Simulation summary

- Au3AgCu2(110) surface [P4/mmm], 8.0 Å thick layer: GGA-PBEsol (remark: doubtful) electronic DOS in a window of about ±0.2 eV centered on the Fermi energy 0.366 states/eV per atom
- BaTeSe2 [C2/c]: rVV10 (remark: doubtful: the gap is so narrow that the bands may be crossed or inverted) calculated Eg^dir 0.337 eV
- delafossite CuAlO2 [R-3m]: MN12-SX calculated largest energy gap near the Fermi level 3.699 eV, calculated gap between the highest occupied and lowest unoccupied levels 3.699 eV
- Pt2PdB [Cmcm]: HSE calculated band gap Eg 0.00 eV
- Sc3Pt2Au [P4/mmm], neutral scandium-on-platinum antisite defect, 24-atom cell, chemical potentials of the pure elements: GGA-PBEsol ΔEf 2.56 eV
- Ir3Cu2 [R-3m]: optB88-vdW (remark: doubtful: it includes the strain energy of another functional's geometry) E_f 0.10 eV atom⁻¹
- Cu2ZnGaTe4 [I-42m], neutral Cu vacancy, 32-atom cell: GGA-PBEsol electronic DOS in a window of about ±0.4 eV centered on the Fermi energy 0.492 states/eV per atom
- Cu3AuLi16 [I4/m]: WC electronic DOS in a window of about ±0.4 eV centered on the Fermi energy 0.378 states/eV per atom